First-principles data

Compound	Space group	System	observed	Functional	Remark	Result
NbWO4	Cmmm	under biaxial strain of -1.2% in the (001) plane	-	GGA-PBE	-	longest distance from W to its first shell of neighbours 2.048 Å; strain normal to the (001) plane 1.068 %
TaMo3S4Se4	P3m1	under biaxial strain of +2% in the (0001) plane	-	LDA	-	calculated band gap 0.00 eV
Mg2ZnO3	P-3m1	-	-	revPBE+D3(BJ)	-	hole mass (harmonic mean over directions) 1.093 m_e
Pt3NiAl4	R3	-	-	rSCAN	doubtful	density of states within about 0.2 eV of the Fermi level 0.179 states/eV per atom
Ti3CrCN3	Cm	[001] axis strained uniaxially by -3%	-	r²SCAN	-	lattice constant a 9.959 Å; lattice constant b 3.022 Å; lattice constant c 5.014 Å; density 5.572 g/cm³; mean distance to the nearest neighbour 2.059 Å; shortest distance from Ti to its first shell of neighbours 2.039 Å
SrCu2O2	I41/amd	under biaxial strain of +1% in the (110) plane	-	PBE+D4	-	volume 15.0 Å³ per atom
MoPt5	Cm	under biaxial strain of +1% in the (001) plane	-	GGA-PBE	-	density of states within about 0.2 eV of the Fermi level 0.951 states/eV per atom
BaTlVO4	Pnma	-	-	PBE+U	-	largest spin moment on one atom 0.000 μB
ordered Ga0.75Al0.25N	Pm	[010] axis strained uniaxially by +2.4%	-	LDA	-	mean electron mass 0.21 electron masses
Au4NBr	I-4m2	-	-	r²SCAN	-	volume 19.1 Å³ per atom
GeSi7	R3	-1% biaxial strain in the (0001) plane	-	r²SCAN	doubtful	density of states within about 0.2 eV of the Fermi level 0.080 states/eV per atom
Mo2SSe2Te	P3m1	-1.5% uniaxial strain along [0001]	-	B3LYP	-	calculated band gap 1.17 eV
copper iodide	P4/nmm	-	CuI (F-43m): band gap 3.1 eV (approximate value)	r2SCAN+rVV10	-	calculated band gap 2.00 eV
ordered W0.5Mo0.5Se2	-	atomically thin sheet	-	LAK	-	ionization potential 5.34 eV
ordered NbWS3.5Se0.5	Pm	[100] axis strained uniaxially by -2.4%	-	GFN1-xTB (tight binding)	doubtful: this method may have relaxed the cell to another structure than the given one	volume 16.5 Å³ per atom
CdCuAl4O8	F-43m	under biaxial strain of -1% in the (001) plane	-	GGA-PBE	-	largest spin moment on one atom 0.599 μB; energy relative to the unstrained cell 1.069 meV/atom; mean in-plane stress, positive in tension -1.645 GPa
Ba2GdSbO6 double perovskite	-	-	-	r²SCAN	-	largest spin moment on one atom 6.740 μB
TiSiO4	Cmmm	-	-	SCAN	-	hole mass (harmonic mean over directions) 1.740 m_e; shear modulus (Hill average) 150.6 GPa; Young's modulus (Hill average) 380.6 GPa; Poisson's ratio (Hill average) 0.264; longitudinal speed of sound in a polycrystal 10.49 km/s
zinc hexafluorostannate	Pm	+2% equibiaxial strain in (100), other strain components zero	-	PBE+D3(BJ)	-	mean electron mass 0.48 electron masses
Sr2TiNbO6	P4/mmm	-	-	GGA-PBEsol	-	density of states within about 0.2 eV of the Fermi level 0.208 states/eV per atom; shear modulus (Hill average) 103.8 GPa; Young's modulus (Hill average) 262.2 GPa; elastic constant C11 316.5 GPa; elastic constant C12 140.4 GPa; elastic constant C13 96.21 GPa
CdHgS2	P-4m2	-	-	HSE	-	calculated band gap 1.28 eV
IrCo3	P-6m2	-	-	GGA-PBEsol	-	density of states within about 0.2 eV of the Fermi level 1.240 states/eV per atom; mean Fermi velocity 2.642 10⁵ m/s; spin polarisation near the Fermi level -3.24 %; largest spin moment on one atom 1.666 μB
rhombohedral boron nitride	-	-	bulk modulus 33.4 GPa (rhombohedral, energy-dispersive XRD)	r2SCAN+rVV10	-	bulk modulus 146 GPa
Nb5Ni4As4	I4/m	-	-	GGA-PBE	-	lattice constant a 10.23 Å; lattice constant c 3.678 Å
TaVSe5	Pm	under an applied pressure of 4 GPa	-	PET-OMat-S (machine-learned potential)	-	volume 22.8 Å³ per atom
alpha-quartz silica	P3221	under biaxial strain of +1% in the (0001) plane	-	PET-OMAD-S+D3(BJ) (machine-learned potential)	-	lowest optical phonon at the zone centre (negative if imaginary) 123.6 cm⁻¹
BiPCr2O6	R3	-	-	GGA-PBE	not the ground state	net moment 0.60 μB per atom
LiYFeF6	Cc	-	-	r²SCAN	-	net moment 0.44 μB per atom
rock-salt lithium chloride	Fm-3m	[111] axis strained uniaxially by +2%	unstrained LiCl (NaCl structure, Fm-3m): band gap 9.4 eV	GW (G0W0@LDA)	-	calculated band gap 8.86 eV
LiAg5Ge2	Pm	-	-	GGA-PBEsol	-	mean distance from the Ge site to its 12 nearest neighbours 2.837 Å
FeCoPtNi	Pmmm	-	-	r²SCAN	-	density of states within about 0.2 eV of the Fermi level 0.477 states/eV per atom; mean Fermi velocity 4.853 10⁵ m/s; spin polarisation near the Fermi level -40.84 %; largest spin moment on one atom 3.165 μB
HfTaC2	R-3m	-	-	MACE-MPA-0 (machine-learned potential)	-	energy of formation -0.90 eV per atom